DFT results

At the r2SCAN+rVV10 level, the mercury beryllium telluride HgBeTe2 in #122 shows a mass per unit volume of 6.97 g/cc, an energy relative to the most stable decomposition products of 13 meV atom⁻¹ and a cohesive energy per atom of 2.71 eV/atom. At the r2SCAN+rVV10 level, GaSi2Se in #164 shows a mass per unit volume of 3.80 g/cc. At the DFT (r2SCAN) level, the iron tantalum silicide Fe2TaSi in #225 shows a mass per unit volume of 10.73 g/cc, an energy relative to the most stable decomposition products of 107 meV atom⁻¹, a cohesive energy per atom of 5.78 eV/atom and a density of states at the Fermi level of 0.26 per eV per atom. According to DFT (r2SCAN), DySc2Ta3N6 in P63/mcm has a mass per unit volume of 10.88 g/cc, an energy relative to the most stable decomposition products of 23 meV atom⁻¹ and a density of states at the Fermi level of 0.01 per eV per atom. According to r2SCAN+rVV10, Sc3Se2S2 in #12 has a mass per unit volume of 3.95 g/cc, an energy relative to the most stable decomposition products of 16 meV atom⁻¹, a cohesive energy per atom of 5.54 eV/atom and a density of states at the Fermi level of 0.34 per eV per atom. According to optB86b-vdW, lead perrhenate (PbRe2O8) in #164 has a mass per unit volume of 6.24 g/cc and an energy relative to the most stable decomposition products of 32 meV atom⁻¹. In the lab, PbRe2O8 (phase not stated) shows a density of 6.93 g/cm³. According to DFT (r2SCAN), Ga4Bi3Sb in I-42m has a mass per unit volume of 6.84 g/cc, an energy relative to the most stable decomposition products of 3 meV atom⁻¹, a cohesive energy per atom of 2.67 eV/atom and a density of states at the Fermi level of 0.02 per eV per atom. According to DFT (r2SCAN), the iron cobalt silicide FeCo4Si in #156 has a mass per unit volume of 8.05 g/cc, an energy relative to the most stable decomposition products of 60 meV atom⁻¹, a cohesive energy per atom of 4.92 eV/atom and a density of states at the Fermi level of 0.71 per eV per atom. At the r2SCAN+U level, Cd3MnO4 in I4/mmm shows a mass per unit volume of 7.53 g/cc. At the DFT (r2SCAN) level, the potassium iridium telluride KIr3Te8 in #2 shows a mass per unit volume of 7.60 g/cc, an energy relative to the most stable decomposition products of 38 meV atom⁻¹ and a cohesive energy per atom of 3.78 eV/atom. According to DFT (r2SCAN), DyCuZnSi2 in I-4m2 has a mass per unit volume of 7.15 g/cc, an energy relative to the most stable decomposition products of 39 meV atom⁻¹ and a density of states at the Fermi level of 0.25 per eV per atom. At the r2SCAN+rVV10 level, B4P4H16F4 in #8 shows a mass per unit volume of 1.47 g/cc, an energy relative to the most stable decomposition products of 2 meV atom⁻¹ and a cohesive energy per atom of 3.57 eV/atom. At the r2SCAN+rVV10 level, AlSi4C4N in #31 (non-spin-polarized) shows a mass per unit volume of 3.24 g/cc and a cohesive energy per atom of 6.43 eV/atom. At the r2SCAN+U level, the calcium tungsten oxide Ca2W3O8 in #8 shows a mass per unit volume of 7.69 g/cc and an energy relative to the most stable decomposition products of 170 meV atom⁻¹. At the DFT (r2SCAN) level, RhRuZrY4N in #5 shows a mass per unit volume of 6.45 g/cc, an energy relative to the most stable decomposition products of 83 meV atom⁻¹, a cohesive energy per atom of 5.68 eV/atom and a density of states at the Fermi level of 0.71 per eV per atom. At the DFT (r2SCAN) level, the hafnium zirconium nitride Hf2Zr3N4 in #164 shows a mass per unit volume of 9.57 g/cc, an energy relative to the most stable decomposition products of 39 meV atom⁻¹, a cohesive energy per atom of 7.17 eV/atom and a density of states at the Fermi level of 0.45 per eV per atom. At the DFT (r2SCAN) level, lanthanum monosulfide (LaS) in #194 shows a mass per unit volume of 5.41 g/cc, an energy relative to the most stable decomposition products of 193 meV atom⁻¹, a cohesive energy per atom of 5.69 eV/atom and a density of states at the Fermi level of 0.56 per eV per atom. Measurements on LaS (Fm-3m) find a density of 5.75 g/cm³ (293 K) and a cohesive energy of 281.16 kcal/mol. According to DFT (r2SCAN), AgAuInGaTe3Se in P1 has a mass per unit volume of 6.41 g/cc and a cohesive energy per atom of 2.96 eV/atom. According to r2SCAN+rVV10, Nb2ZrSbTe6 in #139 has a mass per unit volume of 7.81 g/cc, an energy relative to the most stable decomposition products of 67 meV atom⁻¹ and a cohesive energy per atom of 4.32 eV/atom. At the r2SCAN+rVV10 level, CsK2Sb in Fm-3m shows a mass per unit volume of 3.54 g/cc, an energy relative to the most stable decomposition products of -33 meV atom⁻¹ and a cohesive energy per atom of 1.95 eV/atom. At the vdW-DF3-opt2 level, Ge2Se3 in #166 shows a mass per unit volume of 5.73 g/cc, an energy relative to the most stable decomposition products of 17 meV atom⁻¹ and a density of states at the Fermi level of 0.46 per eV per atom. According to r2SCAN+rVV10, Ni5SbTe2 in #139 has a mass per unit volume of 8.24 g/cc, an energy relative to the most stable decomposition products of -14 meV atom⁻¹, a cohesive energy per atom of 4.24 eV/atom and a density of states at the Fermi level of 0.63 per eV per atom. According to r2SCAN+rVV10, baryte (barium sulfate) has a mass per unit volume of 4.55 g/cc, an energy relative to the most stable decomposition products of -160 meV atom⁻¹ and a cohesive energy per atom of 5.27 eV/atom. When it is measured, the density is 4.48 g/cm³ (barite, 299 K, X-ray) and the cohesive energy is 5.06 eV per atom (298 K, enthalpy of atomisation at 298.15 K). According to DFT (r2SCAN), Al5Ge3 in Pmma has a mass per unit volume of 3.92 g/cc, an energy relative to the most stable decomposition products of 45 meV atom⁻¹, a cohesive energy per atom of 3.65 eV/atom and a density of states at the Fermi level of 0.27 per eV per atom.